Simulation summary

| Compound | System | Method | Remark | Cl 2p3/2 binding energy (referenced to the vacuum level of the adsorbate-free surface, calibrated to one measured line) [eV] |
|---|---|---|---|---|
| hydroxyl-covered monoclinic HfO₂(1̄11) with OH densities of 2.3 nm⁻² (terminal) and 2.3 nm⁻² (bridging) | Cl atom (bonded to Al) of intact adsorbed AlCl3, at a coverage of 0.76/nm² | PBEsol ΔSCF on r²SCAN+rVV10 geometries | its lab check passed, but had no case like this | 202.99 |
| hydroxylated α-Al2O3(0001), with 15.3 bridging OH per nm² | Cl atom (no bond to the surface; accepting 3 H bonds from O) of reacted HCl (split into Cl (with no bond to the surface) and H (on O)), coverage 0.73 per nm² | HSE06 ΔSCF on r²SCAN+rVV10 geometries | its lab check passed, but had no case like this; other products may be lower | 201.77 |